Calculated properties

formula & symmetry & case & functional & remark & result \\
\hline
SrAl3Si & I4mm & - & PET-MAD-S 1.6 (machine-learned potential) & without LO-TO splitting & highest Γ-point phonon frequency 351 cm^-1 \\
Th2N2ClF & No. 160 & - & GGA-PBEsol & - & direction-averaged optical dielectric constant 5.258; orientationally averaged refractive index in the long-wavelength limit 2.293; linear birefringence (e-ray index minus o-ray index) -0.252 \\
Ga3TeSe2 & No. 8 & biaxial ε_∥ = +1%, (001) plane & rVV10 & - & strain energy 1.046 meV per atom; direction-averaged in-plane stress σ_ip (positive for tension) 0.584 GPa \\
GaSbO4 & No. 14 & - & GGA-PBEsol & - & speed of sound (shear waves, polycrystal) 3.864 km/s; Debye temperature Θ_D from the average sound velocity 577.6 K \\